DFT results

Within PBEsol, TiO2 in its anatase form ((101)-oriented film under +3% biaxial strain, space group C2/m) (remark: not checked against measurements) is found to have a min. optical phonon freq. at Γ (24 atoms/cell, no NAC) of 46 cm-1 and a maximum optical phonon frequency at Γ (24-atom cell, LO–TO splitting neglected) of 787 cm-1.

Within PW6B95-D3(BJ)//ωB97X-D3(BJ), the gas-phase ligand metathesis Ir(acac)(CO)2 + SiH2I2 → IrI(CO)2 + SiH2IOC(CH3)(CHC(CH3)(O)) (acac: acetylacetonate) (remark: not checked against measurements) is found to have a singlet TS enthalpy at 298 K with respect to the isolated reactants (step 1 of 2) of 67.2 kJ/mol.

Within r2SCAN with semicore states, an O atom (bonded to 1 In and 3 Zn at 1.95 to 2.12 Å) in a-In–Ga–Zn–O with cation ratio In:Ga:Zn = 1:1:4 (quenched structure 4, no defects) (remark: such values missed their lab check; a learned potential made the glass) is found to have a ¹⁷O NMR quadrupolar coupling parameter C_Q of 1.25 MHz.

gaseous AlMe(OH2) (name: aqua(methyl)aluminium) was studied in B2GP-PLYP-D3(BJ)//ωB97X-D3(BJ) (remark: not checked against measurements; more diffuse functions might bind the anion more; the ion is at best metastable; a dipole-bound anion wouldn't show in this basis), where its adiabatic electron affinity (anion is a weakly bound complex of fragments) equals -0.03 eV.

Within LDA on PBEsol geometries, randomly placed interstitial O atoms in cubic NiAl (nickel monoaluminide) (Pm-3m) (defect-to-lattice-site ratio 2.8:100) (remark: not fully relaxed) is found to have an electronic density of states at the Fermi energy, N(EF) of 0.38 states/(eV atom).

Within B3LYP-D4/C-PCM, the intermediate in the aqueous oxidation of the Ge-H bond of Ge(GeH3)F2-H (a cluster model of germanium) by HO2⁻ (3 further explicit waters, etchant at 1 mol/L, multistep oxidation; at this point: adduct) is found to have a germanium–hydrogen separation along the bond to the leaving group of 1.533 angstrom, a new Ge–O bond length of 1.891 angstrom and an angle θ between the newly formed bond and the bond to the leaving group (LG) of 113 °.

Within transition-state theory on rev-vdW-DF2//r2SCAN+rVV10, hexafluoroacetylacetone (enol) adsorbed on amorphous HfO2 with 6.7 OH per 100 Å² of surface (1.19 nm² supercell) (remark: not checked against measurements; one patch of a glass that a learned potential made) is found to have an Ea(molecular desorption, 250 °C) in the Arrhenius rate law of 0.78 eV, a log10 of the molecular desorption rate constant in s⁻¹ at 150 °C of 8.8, a log10 of the molecular desorption rate constant in s⁻¹ at 250 °C of 10.6, a log10 of the molecular desorption rate constant in s⁻¹ at 350 °C of 11.7 and a log10 of the molecular desorption rate constant in s⁻¹ at 450 °C of 12.6.

Within r²SCAN, the 32° asymmetrical (-3 -2 3)//(-1 -3 8) grain boundary of CuAl2 (θ phase) (remark: not checked against measurements; sensitive to the k-points) is found to have a GBE of 0.46 J m⁻².